Calculated properties

formula	symmetry	case	method	result
ordered In0.75Ga0.25Se	I422	+2.4% biaxial strain parallel to (110)	PBEsol	energy relative to the unstrained cell 5.655 meV/atom; mean in-plane stress, positive in tension 1.462 GPa
HfTiS2Se2	-	sheet, +0.8% biaxial strain in its plane	PET-OMat-S (machine-learned potential)	energy relative to the unstrained cell 1.274 meV/atom; mean in-plane stress, positive in tension 0.661 N/m
MgZnO2	P3m1	+2% biaxial strain in the (10-10) plane	rigid-ion Morse (force field)	energy relative to the unstrained cell 4.029 meV/atom; mean in-plane stress, positive in tension 2.768 GPa
NiFe3B2	Fmm2	-1% biaxial strain parallel to (001)	PET-OMat-S (machine-learned potential)	energy relative to the unstrained cell 2.304 meV/atom; mean in-plane stress, positive in tension -4.159 GPa
6H-ZnS	P63mc	-3% uniaxial strain along [0001]	Stillinger-Weber (force field)	energy relative to the unstrained cell 4.007 meV/atom; uniaxial stress, positive in tension -2.303 GPa
Al2InP3	P3m1	+1% uniaxial strain parallel to [1-100]	LDA	energy relative to the unstrained cell 0.765 meV/atom; uniaxial stress, positive in tension 1.123 GPa
Co3ScP2	P6/mmm	strained +2.4% in shear between [1-100] and [0001]	PET-OMat-S (machine-learned potential)	energy relative to the unstrained cell 1.732 meV/atom; shear stress 1.812 GPa
open-framework silicon (Si24)	-	-2.25% (001) biaxial strain, out-of-plane dimension fixed	SCC-DFTB (tight binding)	energy relative to the unstrained cell 16.41 meV/atom; mean in-plane stress, positive in tension -5.559 GPa